LiTl2CoCl6 (Fm-3m, No. 225) / r2SCAN+rVV10 / magnetic moment per atom: 0.00 μB/atom
Cd4Te3S (Pmm2, No. 25) / r2SCAN+rVV10 / magnetic moment per atom: 0.00 μB/atom
MgCr2Te3 (P6_3/mmc, No. 194) / r2SCAN / magnetic moment per atom: 1.33 μB/atom
KWO3 (Pm-3m, No. 221) / r2SCAN / magnetic moment per atom: 0.00 μB/atom
LaTeCl (P4/nmm, No. 129) / r2SCAN+rVV10 / magnetic moment per atom: 0.00 μB/atom
Cu2ZrGeS4 (Pm) / PBE / magnetic moment per atom: 0.00 μB/atom
BaIrP (P213) / PBE / magnetic moment per atom: 0.00 μB/atom
Pb3Ta2Nb2O13 (Cm, No. 8) / r2SCAN / magnetic moment per atom: 0.00 μB/atom
Ir3B2 (I4/mmm, No. 139) / LDA / magnetic moment per atom: 0.00 μB/atom
Y4Ge3SiO14 (R-3m) / r2SCAN / magnetic moment per atom: 0.00 μB/atom
BaY2PdO5 (P4/mbm, No. 127) / r2SCAN / magnetic moment per atom: 0.00 μB/atom
La5InN4 (Cmmm, No. 65) / PBE / magnetic moment per atom: 0.00 μB/atom
KTh4Si5 (Cmcm, No. 63) / PBE / magnetic moment per atom: 0.00 μB/atom
W5Si3 (I4/mcm) / r2SCAN / magnetic moment per atom: 0.00 μB/atom
RhPtGe2 (P21/c) / r2SCAN / magnetic moment per atom: 0.00 μB/atom
La(OH)2Cl (P2_1/m, No. 11) / r2SCAN / magnetic moment per atom: 0.00 μB/atom
Pt5Si2 (C2/c, No. 15) / r2SCAN / magnetic moment per atom: 0.00 μB/atom
Ba5Si3 (I4/mcm, No. 140) / PBE / magnetic moment per atom: 0.00 μB/atom
Ca2Cu (I4/mmm) / r2SCAN / magnetic moment per atom: 0.00 μB/atom
GeIBr (R-3m, No. 166) / HSE06+D3 / magnetic moment per atom: 0.00 μB/atom
LaMgPt (P-62m, No. 189) / r2SCAN / magnetic moment per atom: 0.00 μB/atom
Ni3BiSb2Te (P3m1, No. 156) / r2SCAN / magnetic moment per atom: 0.00 μB/atom
ScZrPt (Fmmm, No. 69) / r2SCAN / magnetic moment per atom: 0.05 μB/atom
BaPd2Ag (R-3m, No. 166) / r2SCAN / magnetic moment per atom: 0.00 μB/atom
LiSrHfPd (P4/nmm, No. 129) / r2SCAN / magnetic moment per atom: 0.00 μB/atom
Pt2CuGa (Fm-3m) / PBE / magnetic moment per atom: 0.00 μB/atom
CsInI2 (R-3m, No. 166) / r2SCAN+rVV10 / magnetic moment per atom: 0.00 μB/atom
Na2SnTeO6 (P21/c) / r2SCAN+rVV10 / magnetic moment per atom: 0.00 μB/atom
defect chalcopyrite HgAl2Se4 / r2SCAN+rVV10 / magnetic moment per atom: 0.00 μB/atom
V3GeN (Cmcm, No. 63) / r2SCAN / magnetic moment per atom: 0.00 μB/atom
TbBe2Si2 (I4/mmm, No. 139) / r2SCAN (remark: 4f moments left out) / magnetic moment per atom: 0.00 μB/atom
Rh2SnSbP2 (P2_1, No. 4) / r2SCAN / magnetic moment per atom: 0.00 μB/atom